Simulation summary

With r2SCAN+rVV10, we obtain for Na3Sr3BiSb2 (space group P-62m) an energy above hull of 0.0 meV/atom, a cohesive energy of 2.92 eV/atom, a density of 4.54 g/cm³ and a formation energy with spin-orbit coupling of -0.987 eV/atom.
With r2SCAN, we obtain for ZnSiAs2 (space group R3m) a permittivity at 633 nm (ε1) of 11 and a permittivity at 633 nm (ε2) of 4.1.
Calculations on K2Li14Pb3O14 (space group Immm) with r2SCAN yield a hole mass (along a) of 2.2 m_e, a hole mass (along c) of 5.1 m_e and a hole mass (along b) of 8.4 m_e.
With r2SCAN+U, we obtain for BaNi(PO4)2 (space group P-3) a magnetic moment of 0.00 μB/atom.
With r2SCAN, we obtain for Pd12Zn3As (space group P4/mmm) a volume of 14.7 Å³/atom.
Calculations on ScTeBr (space group Pmmn) with r2SCAN+rVV10 shifted to the HSE06 gap yield a refractive index at 589 nm (along a) of 3.15, a refractive index at 589 nm (along b) of 3.37 and a refractive index at 589 nm (along c) of 2.67.
With r2SCAN, we obtain for Li2CaCdSb2 (space group Pmc21) an electron mass (along a) of 0.43 m_e, an electron mass (along b) of 0.78 m_e and an electron mass (along c) of 1.1 m_e.
Calculations on ScMg5In6 (space group Immm) with r2SCAN yield an electrons per atom (filled shells, Sc 3d) of 2.0, a band centre from the Fermi level (filled shells, Sc 3d) of -1.53 eV, an electrons per atom (filled shells, In 5s) of 1.4, a band centre from the Fermi level (filled shells, In 5s) of -5.57 eV, an electrons per atom (filled shells, In 5p) of 2.7 and a band centre from the Fermi level (filled shells, In 5p) of -2.93 eV.
With r2SCAN, we obtain for Sr2MnCrN4 (space group Pmmn) an electrons per atom (filled shells, Mn 3d) of 5.3, a band centre from the valence band top (filled shells, Mn 3d) of -2.78 eV, an electrons per atom (filled shells, Cr 3d) of 4.3, a band centre from the valence band top (filled shells, Cr 3d) of -4.10 eV, an electrons per atom (filled shells, N 2p) of 4.3 and a band centre from the valence band top (filled shells, N 2p) of -3.20 eV.
Calculations on RbKReH9 (space group Pnma) with r2SCAN yield an electron density of states mass of 7.0 m_e, an effective density of conduction states at 300 K of 4.6e+20 per cm³, a distance to the next conduction band of 0.00 eV, a hole mass of 13 m_e, a hole density of states mass of 19 m_e and an effective density of valence states at 300 K of 2.2e+21 per cm³.
Calculations on Ba2SrCr2O6 (space group I4/mmm) with r2SCAN+U yield a theoretical band gap of 0.72 eV.
Calculations on Y4GaTe3 (space group P2/c) with r2SCAN+rVV10 yield a plasma frequency of 3.02 eV, a rms Fermi velocity of 5.91 ×10⁵ m/s, a resistivity times mean free path of 32.3 ×10⁻¹⁶ Ω m², a lowest plasma frequency of 2.85 eV, a highest plasma frequency of 3.19 eV and a resistivity times mean free path along best axis of 29.6 ×10⁻¹⁶ Ω m².
With r2SCAN+rVV10, we obtain for C22H30CoN12O8 (space group P-1) an energy above hull of 190 meV/atom, a cohesive energy of 4.75 eV/atom and a density of 1.67 g/cm³.
With r2SCAN, we obtain for CaNiRh2B (space group P4/mmm) a states at the Fermi level of 0.52 per eV per atom.
With r2SCAN+rVV10, we obtain for CdPb2O2At2 (space group C2/m) a hole density of states mass of 1.5 m_e, an effective density of valence states at 300 K of 4.6e+19 per cm³ and a distance to the next valence band of 0.12 eV.
Calculations on GeSi2As4 (space group I-42m) with r2SCAN yield a bulk over shear modulus of 1.48, a longitudinal sound speed of 4.92 km/s, a transverse sound speed of 2.93 km/s, a mean sound speed of 3.25 km/s, a Debye temperature of 343 K and a minimum lattice thermal conductivity of 0.76 W/(m K).